PBEsol on HSE06 geometries gives substitutional C on the B site complexed with substitutional C on the B site in c-boron nitride (charge -1, spin 1/2, about C1 symmetry, nucleus: B with 4 N at 1.53 to 1.56 Å, 2.5 Å from the atom with the most spin) (remark: this charge is never the stable one) a ¹¹B isotropic HFCC of 17.4 MHz, an axial part b of the boron-11 hyperfine tensor (where A∥ = a + 2b) of 1.61 MHz and an integrated spin magnetization in the atom's Voronoi volume of 0.013 electrons.